Calculated properties

Formula  Space group  Method  Result
YPd8  I4/mmm, No. 139  DFT (r2SCAN)  elastic constant C11 243 GPa; elastic constant C12 92.7 GPa; elastic constant C13 142 GPa; elastic constant C33 193 GPa; elastic constant C44 73.6 GPa; elastic constant C66 23.5 GPa
Na2AgPdF6  P1  r²SCAN shifted to the HSE06 gap  RI at 589 nm (vibration direction 16° from b) 2.48; n(589 nm) at 47° from the a axis 2.32; index of refraction at 589 nm for light polarized 39° from the c-axis 2.75